rhombohedral Sr₃Ta₂O₈ (R3̄m); SevenNet-0 (machine-learned potential); mean atomic volume 16.3 Å^3/atom
cubic MgScCu₂ (Fm3̄m), (110) surface plane, d_slab = 6.7 Å; PET-OMat-S (machine-learned potential); surface energy σ 1.17 J/m²
rhombohedral Cd₁₈SnSe₁₇ (R3m); r2SCAN+D3(BJ)-ATM; maximum local spin moment 0.501 Bohr magnetons
Al3PAsSb (C2221); MACE-MPA-0 (machine-learned potential); ΔE_f -0.40 eV atom⁻¹
tetragonal CrAg₃S₄ (I4̄2m), arsenic on the sulfur site (AsS), 1 in every 16 substituted; PBEsol; a-axis lattice constant 5.572 Å; unit-cell edge length c 10.78 Å; ⟨d_NN⟩ at the dopant site 2.212 Å; volumetric strain based on volume per atom 0.571 %
orthorhombic MgV₂O₄ (Imma); PBEsol+DMFT; largest paramagnetic-state d-shell local moment at long times 1.925 Bohr magnetons; highest instantaneous on-site magnetic moment of the d electrons 2.142 Bohr magnetons
hexagonal ZrRu₆P₄ (P6̄m2), neutral ruthenium vacancy (VRu) (4-fold site), vs. pure elements, 33 atoms/cell; PBEsol; formation energy E_f 1.58 eV
TaTi2SiC4 (P3m1), (11-20) surface, 6.5 Å film; AM05 (remark: doubtful: it includes the strain energy of another functional's geometry); surface energy σ 2.06 J/m²
orthorhombic Fe₄PtPd₃ (Pmma); PBEsol; a-axis lattice constant 8.647 Å; lattice constant b 5.362 Å; unit-cell edge length c 4.574 Å
tetragonal BaAuZn₂Ga (I4mm), neutral gold vacancy (VAu), periodic cell with 25 atoms; r2SCAN; D(E) averaged from about 0.4 eV below to about 0.4 eV above E_F 0.452 states/eV per atom
orthorhombic NbWV₂S₈ (Imm2), chlorine on the sulfur site (Cl_{S}) (site 2 of 4), 1 in every 16 substituted; LDA; D(E) averaged from about 0.4 eV below to about 0.4 eV above E_F 0.583 states/eV per atom; net magnetic moment of the simulation cell (spin only) 0.005 Bohr magnetons; maximum local spin moment 0.002 Bohr magnetons
monoclinic Ba₂SrReO₆ (C2/m), neutral copper at an interstitial site (Cuᵢ), vs. pure elements, 30 atoms/cell; PBEsol (remark: doubtful); formation energy E_f 3.12 eV